First-principles data

## SiC [F-43m, #216], substitutional F on the C site at the Si core of the Lomer edge dislocation, Burgers vector 1/2⟨110⟩, line along ⟨110⟩, glide plane (001), core structure: 5/7 ring, one defect per 12.3 Å of line
r2SCAN meta-GGA results
remark: this method missed its lab check in Si; an electronic state is unsure; the crystal between the cell's cores is strongly sheared
defect–dislocation binding energy at E_F = E_V + 0.34 eV, positive for attraction: 2.72 eV
defect–dislocation binding energy at E_F = E_V + 1.66 eV, positive for attraction: 3.59 eV

## Si [Fd-3m, #227], interstitial hafnium atom at a 90° Shockley partial dislocation, Burgers vector 1/6⟨112⟩, line along ⟨110⟩, glide plane (111), core structure: glide set, with the double-period reconstruction, one defect per 15.4 Å of line
HSE06 on r2SCAN geometries results
remark: the same calculation in r2SCAN missed its lab check
defect–dislocation binding energy at E_F = E_V + 0.09 eV, positive for attraction: 0.99 eV
defect–dislocation binding energy at E_F = E_V + 0.97 eV, positive for attraction: 1.25 eV